Crystal, System, Method, Remark, Result
amorphous In-Ga oxide (In:Ga = 1:2), interstitial H (charge +1), DFT-r2SCAN, not checked against measurements; a learned potential made the glass; with the core hole its sign may differ; some sites aren't minima in HSE06; some sites include a lasting rearrangement of the glass, "1σ spread of the initial-state O 1s core-level shift over 32 defect sites, each averaged over O within 4 Å of the defect excluding hydroxyl O, referenced to the same atoms without the defect 0.06 eV"
amorphous InGaZnO_x (In/Ga/Zn molar ratio 5/1/6), O vacancy holding one H (charge -1; with two electrons trapped on metals), DFT-r2SCAN, not checked against measurements; a learned potential made the glass; with the core hole its sign may differ; most sites may ionize in a larger cell; some sites aren't minima in HSE06; some sites include a lasting rearrangement of the glass; most sites are probably less stable than at charge +1, "O 1s initial-state core-level shift, 1σ across 28 sites, per-site mean over O within 4 Å of the defect, relative to the same atoms without the defect 0.07 eV"
a-Ga2O3, O vacancy holding one H (charge +1), DFT-r2SCAN, not checked against measurements; a learned potential made the glass; with the core hole its sign may differ; some sites include a lasting rearrangement of the glass, "O 1s initial-state core-level shift, 1σ across 24 sites, per-site mean over O within 4 Å of the defect, relative to the same atoms without the defect 0.10 eV"
amorphous In-Ga-Zn oxide (In:Ga:Zn = 1:4:1), O vacancy holding one H (charge +1), DFT-r2SCAN, not checked against measurements; a learned potential made the glass; with the core hole its sign may differ; some sites include a lasting rearrangement of the glass, "O 1s initial-state core-level shift, 1σ across 24 sites, per-site mean over O within 4 Å of the defect, relative to the same atoms without the defect 0.13 eV"